With HSE, we obtain for MgCdZn2Ge2O8 in Imm2 (remark: doubtful: it includes the strain energy of another functional's geometry) a mixing energy relative to CdZnGeO4 and MgZnGeO4 in the Imma structure of 13.86 meV/atom.